Computed values

[HSE06] zinc-blende SiGe (space group F-43m), Cu on Si's site, an ordered alloy, net spin 0 μB at charge -1 and 1 μB at charge -2 (remark: the spin is unsure): ε(−1/−2) − Ev = 0.70 eV, Ec − ε(−1/−2) = 0.39 eV
[r2SCAN] ordered Hf₀.₅Zr₀.₅O₂ (space group Pc, No. 7), point defect Al_Zr, N↑ − N↓ equivalent to 2 μB at q = +1 and 1 μB at q = 0 (remark: the same atoms are lower as another defect; one charge would lose its carrier to a band; the host itself traps this carrier about as well; this method missed its lab check): ε(+1/0) − Ev = -0.10 eV, Ec − ε(+1/0) = 4.56 eV
[DD-RSH-CAM] rhombohedral perovskite LaAlO₃, point defect Auᵢ (remark: a lower state may be missing; spin-orbit coupling matters here, and is left out; less sure for a partly filled d or f shell; r2SCAN misplaces the host's 4f levels; the host's gap may be too wide; this method missed its lab check): ε(+3/+2) − Ev = 2.56 eV, Ec − ε(+3/+2) = 3.86 eV, ε(+2/+1) − Ev = 2.81 eV, Ec − ε(+2/+1) = 3.61 eV
[DD-r2SCAN] alpha-quartz SiO₂ (space group P3₂21, No. 154), V_O–Mg_Si center, spin-polarized, total moment 1 μB at charge state -1 and 0 μB at charge state -2, not the lowest-energy structure but a metastable one at charge state -2: ε(−1/−2) − Ev = 7.25 eV, Ec − ε(−1/−2) = 3.33 eV
[r2SCAN+rVV10] OH on S's site in free-standing monolayer WSSe (Janus 2H) (remark: such values missed their lab check): ε(+1/0) − Ev = 1.35 eV, Ec − ε(+1/0) = 0.50 eV, ε(+1/0) − E_vac = -4.31 eV, ε(0/−1) − Ev = 2.08 eV, Ec − ε(0/−1) = -0.23 eV, ε(0/-1) − E_vac = -3.58 eV
[DD-r2SCAN] CuAu-I ordered InGaAs2 (space group P-4m2), S on As's site next to a vacancy of Ga, an ordered alloy, in its lowest form at each charge (remark: not checked against measurements): ε(−1/−2) − Ev = 0.36 eV, pressure coefficient of ε(-1/-2) − EV = -9 meV/GPa, d(EC − ET)/dp, -1/-2 level = 109 meV/GPa
[DD-RSH-CAM] ordered Sc₀.₁₂₅Al₀.₈₇₅N (space group Cm, No. 8), point defect B_N, ordered compound, not a random alloy, Wyckoff site 2a, 4 × Al at d_avg = 1.94 Å (remark: a charge may not be stable): ε(+5/+4) − Ev = 1.57 eV, Ec − ε(+5/+4) = 4.43 eV
[dielectric-dependent range-separated hybrid r2SCAN] Ni substitutional at the S site of freestanding single-layer 1T-SnS₂ (remark: the defect holds the carrier little better than the perfect sheet does; the same atoms are lower as another defect; a charge is only barely stable; such values missed their lab check): ε(+2/+1) − Ev = 0.67 eV, Ec − ε(+2/+1) = 2.91 eV, ε(+2/+1) − E_vac = -7.35 eV
[DD-r2SCAN] wurtzite AlN (space group P63mc), Hf on Al's site next to Hf on Al's site, in its lowest form at each charge (remark: the spin is unsure; not checked against measurements): ε(+1/0) − Ev = 4.95 eV, pressure coefficient of ε(+1/0) − EV = 3 meV/GPa, d(EC − ET)/dp, +1/0 level = 41 meV/GPa
[HSE06] HfSiO₄ (space group I4₁/amd, No. 141), point defect W_Si (remark: spin-orbit coupling matters here, and is left out; less sure for a partly filled d or f shell; the host's gap may be too narrow): ε(−1/−4) − Ev = 6.19 eV, Ec − ε(−1/−4) = 1.06 eV
[DD-RSH-CAM] hexagonal La2O3 (space group P-3m1), Ag on La's site (remark: less sure for a partly filled d or f shell; r2SCAN misplaces the host's 4f levels; a lower state may be missing; the host's gap may be too wide): ε(−2/−4) − Ev = 5.27 eV, Ec − ε(−2/−4) = 0.96 eV
[G0W0 from r2SCAN + r2SCAN+rVV10 relaxation energies] ordered Mg₀.₇₅Cd₀.₂₅Te (space group P4̄3m, No. 215), point defect Ta_Mg, chemically ordered alloy (remark: spin-orbit coupling matters here, and is left out; less sure for a partly filled d or f shell; an unsure finite-size correction; the host's gap may be too narrow; not converged with the cell's size; not checked against measurements): ε(+3/+2) − Ev = 0.67 eV